First-principles data

* ZrSe (No. 187), lattice fixed to that of ZrTe: r²SCAN+SOC density of states within about 0.2 eV of the Fermi level 0.119 states/eV per atom
* CsN2 (No. 139): rev-vdW-DF2 density of states within about 0.2 eV of the Fermi level 0.663 states/eV per atom, mean Fermi velocity 3.737 10⁵ m/s
* Ti3Pt2Si (No. 123): TM density of states within about 0.2 eV of the Fermi level 0.870 states/eV per atom
* GaTe (No. 166), uniaxial [11-20] strain of +1.5%, laterally clamped: rVV10 density of states within about 0.2 eV of the Fermi level 0.039 states/eV per atom, energy relative to the unstrained cell 1.322 meV/atom, uniaxial stress, positive in tension 0.880 GPa
* SnCGeSi5 (Pmm2), +4.5% shear strain between [001] and [010]: mBEEF density of states within about 0.2 eV of the Fermi level 0.058 states/eV per atom, energy relative to the unstrained cell 9.588 meV/atom, shear stress 3.509 GPa
* YCdGa (No. 186), P = 4 GPa: WC density of states within about 0.2 eV of the Fermi level 0.172 states/eV per atom
* B2 PdCu (Pm-3m): OFR2 (remark: doubtful: the average over energy may be far from the value at the Fermi level itself, and can even change the other way) density of states within about 0.2 eV of the Fermi level 0.990 states/eV per atom
* VMoSe3Te (P3m1): HSE06+D3(BJ) density of states within about 0.2 eV of the Fermi level 0.086 states/eV per atom, spin polarisation near the Fermi level 49.18 %, largest spin moment on one atom 1.240 μB